* OH-terminated α-cristobalite SiO₂(101) with 4.9 single Si-OH groups per nm², band of the O-H stretch of weakly hydrogen-bonded OH bonded to Si (4 modes per cell) at the reacting site before the step O-H* + MoOCl4 → O-MoOCl3* + HCl, computational cell 1.6 nm² in area: r²SCAN+rVV10 mean length of the bonds involved in the stretch 0.968 Å, bond-parallel Cartesian force constant k∥ between the two bonded atoms 47.1 eV/Å², H···O hydrogen bond distance 2.30 Å
* clean Si(111)-2×2 with adatoms, band of the Si-H stretch of SiH bonded to four Si (one mode per cell) at the reacting site after the step PH3(g) → PH2* + H* (at an adatom and the nearest rest atom (bare Si and bare Si)), computational cell 1.5 nm² in area: rev-vdW-DF2 (remark: the product may have lower forms) mean length of the bonds involved in the stretch 1.509 Å